Within HSE, Sc on Si's site next to Si on C's site in 4H-SiC (P63mc) (4H polytype, charge 0, spin 1/2, on the quasi-cubic site of C and the quasi-cubic site of Si, about C3v symmetry, nucleus: Si with 4 C at 1.90 Å, 3.22 Å from the atom with the most spin) is found to have a net spin on the atom (in its Voronoi cell) of 0.004 electrons, a net s spin on the atom (in its PAW sphere) of 0.003 electrons and a net p spin on the atom (in its PAW sphere) of -0.001 electrons.
One impact of a neutral 25 eV C atom on rearranged form of bare β-Si3N4(0001) (incident along the normal, on a line that passes 1.78 Å from N 0.8 Å below the top and 0.46 Å from Si 1.9 Å below the top, slab at 0 K, depths below the host's highest atom, negative above it) was studied in r2SCAN molecular dynamics (remark: one trajectory, not a mean), where its depth of the projectile (at 0.4 fs) equals -1.76 Å, its depth of the projectile (at 3.6 fs) equals -1.13 Å, its depth of the projectile (at 6.7 fs) equals -0.50 Å, its depth of the projectile (at 9.8 fs) equals 0.13 Å, its depth of the projectile (at 13.4 fs) equals 0.77 Å and its depth of the projectile (at 14.5 fs) equals 0.86 Å.
Mn dissolved in MoSi2 (molybdenum silicide) (I4/mmm) (chemical potentials bounded by the elemental phases or spontaneous vacancy formation, competing compounds not considered) was studied in PBEsol on r2SCAN geometries (remark: the same calculation in r2SCAN missed its lab check; may not be converged with the cell's size; this route is in doubt), where its equilibrium activation energy of diffusion by Mo vacancies, from its most stable site (Mo-rich) equals 9.90 eV and its equilibrium activation energy of diffusion by Mo vacancies, from its most stable site (Si-rich) equals 8.10 eV.
Within r2SCAN+rVV10, the reaction Si-O + HCl → Si-Cl + H-O of one molecule with one Si-O bond in amorphous SiOₓ with x = 1.5 (modelled as Si44O66) (at one 1.63 Å bond picked as typical, with the attacked Si bonded to 4 O, and the leaving O to 2 Si at an angle of 156° to the bond, with the molecule beside it, before it reacts) (remark: the glass is a bond-switching model) is found to have a Bader charge of the attacked Si of 3.28 e, a Bader charge of the leaving O of -1.65 e, a Bader charge of the molecule's Cl of -0.35 e and a Bader charge of the transferred H of 0.35 e.
A Zn atom (bonded to 4 O; 1.90 Å from the defect) at an O vacancy holding one H (charge +1; as H on metal; the missing O was bonded to 4 Zn; nearest metals Zn at 1.9 Å, Zn at 2.0 Å, Zn at 2.1 Å, Zn at 3.1 Å and Zn at 3.1 Å) in amorphous indium zinc oxide with an atomic In:Zn ratio of 1:5 was studied in r²SCAN (remark: such values missed their lab check; a learned potential made the glass), where its quadrupole coupling C_Q of ⁶⁷Zn equals 17.5 MHz and its field-gradient asymmetry η equals 0.55.
Si–N bond cleavage by aqueous HF2⁻ in the silicon nitride cluster model SiF3-NHSiF3 (3 extra explicit H2O, [etchant] = 1 M, associative pathway) was studied in LC-ωPBE-D3(BJ)/SMD//B3LYP-D4 (remark: this method missed its lab check; in ωB97M-V/SMD it lies below a neighboring minimum, so is no barrier from that side), where its Gibbs energy of the second transition state relative to the separated reactants (2 H transfers, 25 °C) equals -25.0 kJ/mol.
An O atom (bonded to 2 In and 2 Zn; 3.11 Å from the defect) at an O vacancy with one H 2.6 Å away (charge -1; as H on metal; the missing O was bonded to 2 In and 2 Zn; the metals nearest to the vacant site are Zn at 1.6 Å, In at 1.9 Å, In at 2.1 Å, Zn at 2.5 Å and Zn at 3.5 Å) in non-crystalline In–Ga–Zn oxide with [In]:[Ga]:[Zn] = 2:1:1 was studied in r²SCAN (remark: such values missed their lab check; a learned potential made the glass; metals trap two of the electrons, and in HSE06 such forms are almost never as stable as charge +1), where its quadrupole coupling C_Q of ¹⁷O equals -3.41 MHz and its field-gradient asymmetry η equals 0.48.
Within r²SCAN, a Sr dopant on a Hf site neighboring an O vacancy defect in monoclinic HfO2 (P21/c) (defect charge 0, O site with CN = 3, host d(O–Hf) = 2.04–2.14 Å) is found to have a Bader charge of O (mean over 2 atoms 3.0 Å from the defect's centre, the higher in value of 2 sorts there) of -1.32 e, a Bader charge of Hf (one atom 3.0 Å from the defect's centre) of 2.59 e, a Bader charge of O (one atom 3.2 Å from the defect's centre) of -1.37 e, a Bader charge of O (mean over 2 atoms 3.3 Å from the defect's centre) of -1.35 e, a Bader charge of Hf (one atom 3.8 Å from the defect's centre) of 2.65 e and a Bader charge of O (one atom 4.0 Å from the defect's centre) of -1.36 e.
Within r²SCAN, (100) cleavage through a layer of substitutional Y on Mo sites in Mo (Im-3m) (Y areal density 2.52 nm⁻², i.e. 1 per 4 in-plane primitive cells, uncharged cell, interlayer spacing 1.58 Å at the cut) (remark: r2SCAN probably overstates the clean faces' magnetism) is found to have a largest atomic magnetic moment (at a rigid opening of 2.2 Å) of 0.89 μB and a largest atomic magnetic moment (rigidly separated, far apart) of 1.11 μB.
Ge–Si bond oxidation in Ge(SiH3)(OH)2-SiH3 (SiGe cluster model) by aqueous H2O2 (without extra explicit H₂O, c(etchant) = 1 mol/L, stepwise oxidation route) was studied in DLPNO-CCSD(T)/CBS//B3LYP-D4 plus ωB97M-V/SMD solvation (remark: this method missed its lab check), where its Gibbs energy of the third intermediate relative to the separated reactants (with the bond broken and nothing in its place, 25 °C) equals 33.1 kJ/mol, its Gibbs energy of the fourth transition state relative to the separated reactants (Ge-O forms, O-O breaks and H transfer, 25 °C) equals 74.7 kJ/mol and its Gibbs energy of the product complex relative to the separated reactants (25 °C) equals -456.2 kJ/mol.
Within RPBE//rev-vdW-DF2, the reaction Al(C2H5)3* → Al(C2H5)2* + C2H5* on Al/Ni-terminated NiAl(110) precovered with 2.1 PF3 per nm² (slab area 0.94 × 10⁻¹⁴ cm² per cell) is found to have an energy of the transition state relative to the gas-phase reactant of 0.80 eV and an energy of the transition state less that on the clean surface, both relative to the gas of 0.38 eV.
Within DD-PBE0 on HSE06 geometries, a N dopant on an O site neighboring a N dopant on an O site in zircon-type HfSiO4 (charge -1, spin 1/2, about C1 symmetry, nucleus: N with 1 Si at 1.70 Å and 2 Hf at 2.14 to 2.24 Å, part of the defect and with the most spin) (remark: this charge is never the stable one) is found to have an isotropic ¹⁴N hyperfine coupling a of 22.3 MHz, an axial ¹⁴N hyperfine coupling b (A∥ = a + 2b) of 35.3 MHz, a quadrupole coupling eQVzz/h of ¹⁴N of 5.44 MHz and a net spin on the atom (in its Voronoi cell) of 0.772 electrons.